First-principles data

We ran SevenNet-0+D3(BJ) (machine-learned potential) on an yttrium-on-niobium substitution (Y_{Nb}) in cation-ordered rock-salt Li3NbO4 (1 in every 4 substituted) and found that its energy of substitution is 3.52 eV.

We ran MACE-MPA-0 (machine-learned potential) on a cobalt-on-nickel substitution (Co_{Ni}) in Mn3Ni [Fmmm, #69] (1 in every 8 substituted) and found that its energy of substitution is 0.01 eV.

We ran r2SCAN on an aluminum-on-mercury substitution (Al_{Hg}) in HgZn4SeTe4 [R3m, #160] (1 in every 4 substituted) and found that its energy of substitution is -0.06 eV.

We ran r2SCAN on a zinc-on-platinum substitution (Zn_{Pt}) in MoPt4 [C2/m, #12] (1 in every 24 substituted) and found that its energy of substitution is -0.70 eV.

We ran LDA on a silicon-on-aluminum substitution (Si_{Al}) (next to 3 Al, 3 Co, 3 Cu and 2 Ir) in IrCo2Cu2Al5 [C2/m, #12] (1 in every 15 substituted) (remark: doubtful: it includes the strain energy of another functional's geometry) and found that its energy of substitution is -0.18 eV.

When a cadmium-on-magnesium substitution (Cd_{Mg}) in MgIr2In [Fm-3m, #225] (1 in every 8 substituted) is calculated with PET-OMat-S (machine-learned potential), the energy of substitution is 1.39 eV.

When a zinc-on-aluminum substitution (Zn_{Al}) in YPt2Al3 [P-3m1, #164] (1 in every 27 substituted) is calculated with r2SCAN, the energy of substitution is 0.52 eV.

When a cadmium-on-bismuth substitution (Cd_{Bi}) in Bi2O2Se [I4/mmm, #139] (1 in every 10 substituted) is calculated with PBEsol+D3 (remark: doubtful: it includes the strain energy of another functional's geometry), the energy of substitution is 1.06 eV.

We ran PBEsol on an aluminum-on-platinum substitution (Al_{Pt}) in PtNi3 [Cmmm, #65] (1 in every 8 substituted) and found that its energy of substitution is -1.53 eV.

We ran PET-OMat-S (machine-learned potential) on a molybdenum-on-gallium substitution (Mo_{Ga}) in chalcopyrite AgGaSe2 (1 in every 10 substituted) and found that its energy of substitution is 2.29 eV.

When a gallium-on-aluminum substitution (Ga_{Al}) (site 1 of 2) in In5Al2Sb7 [Cm, #8] (1 in every 6 substituted) is calculated with HSE06 (remark: doubtful: it includes the strain energy of another functional's geometry), the energy of substitution is 0.12 eV.

When an arsenic-on-sulfur substitution (As_{S}) (site 1 of 2) in ordered Hg0.5Zn0.5S [Pna21, #33] (1 in every 16 substituted) is calculated with optB88-vdW (remark: doubtful: it includes the strain energy of another functional's geometry), the energy of substitution is 2.36 eV.

We ran LDA on a bismuth-on-tin substitution (Bi_{Sn}) (site 2 of 3) in ordered Sn0.5Ge0.5Te [C2, #5] (1 in every 9 substituted) (remark: doubtful) and found that its energy of substitution is 0.56 eV.

We ran PET-MAD-S 1.6 (machine-learned potential) on a titanium-on-tantalum substitution (Ti_{Ta}) (site 2 of 7) in ordered Ta0.9375Nb0.0625 [Cmmm, #65] (1 in every 45 substituted) and found that its energy of substitution is 0.12 eV.

We ran r2SCAN on a zinc-on-aluminum substitution (Zn_{Al}) in AuCu2AlS4 [I-42m, #121] (1 in every 4 substituted) and found that its energy of substitution is 1.65 eV.

When a tin-on-silicon substitution (Sn_{Si}) in Pd4Si [Fdd2, #43] (1 in every 6 substituted) is calculated with TM (remark: doubtful: it includes the strain energy of another functional's geometry), the energy of substitution is 0.21 eV.

When a gold-on-zinc substitution (Au_{Zn}) in CaZnIn5 [P4/mmm, #123] (1 in every 4 substituted) is calculated with PBEsol, the energy of substitution is -0.74 eV.

When a palladium-on-zinc substitution (Pd_{Zn}) in LiNbO3-type ZnSnO3 (1 in every 8 substituted) is calculated with r2SCAN+D3(BJ)-ATM, the energy of substitution is 3.45 eV.

We ran r2SCAN+D3(BJ) on a phosphorus-on-selenium substitution (P_{Se}) in Hf2SnS4Se2 [P-3m1, #164] (1 in every 8 substituted) and found that its energy of substitution is 1.85 eV.

We ran HSE06 on a sodium-on-calcium substitution (Na_{Ca}) in CaRuNiSi2 [I-4m2, #119] (1 in every 5 substituted) and found that its energy of substitution is 1.78 eV.

When Hf substituting for Zn in ZnSnSb2 [I-42d] (1 in 8) is calculated with PBEsol, the energy of substitution is 1.44 eV.

When a lead-on-indium substitution (Pb_{In}) (10-fold site) in Sr3In11 [C2/m, #12] (1 in every 22 substituted) is calculated with PET-OMat-S (machine-learned potential), the energy of substitution is 0.15 eV.

We ran r2SCAN+rVV10 on a sulfur-on-nitrogen substitution (S_{N}) (site 3 of 4) in HfTi5N6 [P4/mmm, #123] (1 in every 24 substituted) and found that its energy of substitution is 2.60 eV.

When a lanthanum-on-strontium substitution (La_{Sr}) in SrAuSbSe3 [P21/m, #11] (1 in every 4 substituted) is calculated with OFR2 (remark: doubtful: it includes the strain energy of another functional's geometry), the energy of substitution is -0.62 eV.

We ran r2SCAN+D4 on O substituting for P (next to 4 In) in In2Ga5P3Sb4 [Cm] (1 in 9) and found that its energy of substitution is -0.74 eV.

We ran r2SCAN on a strontium-on-calcium substitution (Sr_{Ca}) in CaNi3Si2 [P6/mmm, #191] (1 in every 6 substituted) and found that its energy of substitution is 0.68 eV.

We ran HSE06 on W substituting for Pd in PdSe2 [Pa-3] (1 in 8) and found that its energy of substitution is 0.54 eV.

We ran HSE06 on a strontium-on-sodium substitution (Sr_{Na}) in Na3Ca3InP4 [P63mc, #186] (1 in every 12 substituted) (remark: doubtful: it includes the strain energy of another functional's geometry) and found that its energy of substitution is 0.05 eV.

When B substituting for C (5-fold site) in Mg2C3 [C2/m] (1 in 36) is calculated with LDA (remark: doubtful: it includes the strain energy of another functional's geometry), the energy of substitution is 1.30 eV.

When an oxygen-on-nitrogen substitution (O_{N}) (site 5 of 6) in Hf3Zr2TaN6 [P3m1, #156] (1 in every 24 substituted) is calculated with SevenNet-l3i5 (machine-learned potential), the energy of substitution is -0.71 eV.

We ran PBEsol on a germanium-on-phosphorus substitution (Ge_{P}) (6-fold site) in CsRbAuP [Amm2, #38] (1 in every 8 substituted) and found that its energy of substitution is 1.28 eV.

We ran r2SCAN+rVV10 on an antimony-on-nitrogen substitution (Sb_{N}) (site 3 of 3) in ordered In0.6Ga0.4N [Imm2, #44] (1 in every 15 substituted) and found that its energy of substitution is 3.76 eV.